DFT results

At the DFT-r2SCAN level, SrMgCuSn$_2$ intermetallic (I$\bar{4}$m2) shows a rigidity modulus of 28.7 GPa, a Young's modulus (Y) of 72.6 GPa, a transverse contraction ratio of 0.26, a density ρ of 5.49 g/cm3, an inverse volume compressibility of 50.9 GPa and an A^U of 0.05. According to DFT-r2SCAN, BaAgZnF7 (P21/c) has a F 2p electron count per atom (filled states) of 5.7 and a DOS-weighted average of E − E$_{VBM}$ over occupied F 2p states of -2.47 eV. According to DFT-r2SCAN, the calcium scandium platinum phosphide Ca$_2$ScPt$_7$P$_3$ (I$\bar{4}$m2) (remark: metallic, and in good metals electrons carry most of the heat) has an electronic contribution to the thermal conductivity (WF law, PBEsol, 300 K) of 14 W m-1 K-1, a Pugh ratio (K/G) of 2.70, a longitudinal sound velocity v$_L$ of 4.51 km/s, a transverse sound velocity of 2.25 km/s, an average acoustic velocity of 2.52 km/s, a Debye temperature T$_D$ of 292 K and a κ$_L$,min of 0.76 W m-1 K-1. At the DFT-r2SCAN level, the tantalum tungsten boride TaW$_3$B$_4$ (Pmm2) shows a volume per atom of 10.6 A^3/atom. According to DFT-r2SCAN, Mg$_5$ZrZn$_6$ intermetallic (Cmmm) has a Zr 4d electron count per atom (filled states) of 4.1, an occupied Zr 4d band centre relative to E$_F$ of -1.81 eV, a Zn 3d electron count per atom (filled states) of 10 and an occupied Zn 3d band centre relative to E$_F$ of -7.57 eV. At the r²SCAN+U+rVV10 level, Na$_2$Mn$_3$Br$_6$Cl$_2$ (R$\bar{3}$m) shows an effective mass of conduction electrons within the a–b plane of 1.9 m_0. At the DFT-r2SCAN level, CaLa$_2$Co$_9$ intermetallic (R$\bar{3}$m) shows a net spin moment of 1.03 μB/atom. At the DFT-r2SCAN level, the sodium osmium oxide Na$_2$OsO$_5$ (Cc) shows a hole effective mass along the b axis of 6.7 m_0 and a hole effective mass at 4 degrees from the crystallographic c direction of 9.5 m_0. According to DFT-r2SCAN, ScCo$_2$Zn intermetallic (Cmcm) has a shortest Co–Co bond length of 2.36 Å, a minimum Co–Zn interatomic distance of 2.56 Å and a minimum Sc–Co interatomic distance of 2.62 Å. According to DFT-r2SCAN, La$_4$Co$_3$ intermetallic (R$\bar{3}$m) has a DOS at E$_F$ of 0.35 per eV per atom. According to DFT-r2SCAN, LiLa2TaO6 (P21/c) has a K$_0$ of 103 GPa. According to DFT-r2SCAN, ZrRhZn$_4$ intermetallic (F$\bar{4}$3m) has a Zr atomic magnetic moment μ(Zr) of 0.43 Bohr magnetons and a Rh atomic magnetic moment μ(Rh) of 0.19 Bohr magnetons. At the r²SCAN+U level, the potassium uranium chloride KUCl$_4$ (C2/c) shows a U atomic magnetic moment μ(U) of 2.63 Bohr magnetons. At the DFT-r2SCAN level, NbIrAl$_2$ intermetallic (P4/mmm) shows a plasma energy of 5.03 eV, a square root of the mean-square Fermi velocity of 7.45 ×10⁵ m/s, a product of electrical resistivity ρ and carrier mean free path λ of 15.0 ×10⁻¹⁶ Ω m², a plasma frequency along the direction where it is lowest of 4.97 eV, a largest principal value of ω$_p$ of 5.16 eV and a ρλ along the most favorable axis of 14.5 ×10⁻¹⁶ Ω m². According to DFT-r2SCAN, Ce2UPu3P6 (C2/m) has a net spin moment of 1.61 μB/atom. At the GW (G0W0 from r²SCAN) level, Sc4In2O9 (P-3c1) shows a calculated smallest direct band-gap energy E$_g$,dir of 5.85 eV, a VBM quasiparticle weight Z of 0.77, a quasiparticle weight at the conduction band minimum of 0.83, a calculated band-gap energy (incl. SOC) of 5.85 eV and a calculated lowest direct bandgap including spin-orbit interaction of 5.85 eV.